Calculated properties

- monoclinic Zn₄Ga₆Al₅In (C2/m): PBEsol density ρ 5.750 g/cm^3, average nearest-neighbor distance ⟨d_NN⟩ 2.771 Å, a-axis length 5.785 Å, cell parameter along the b axis 16.13 Å, lattice parameter c 5.761 Å, ∠(a, c) of the conventional cell 93.04 degrees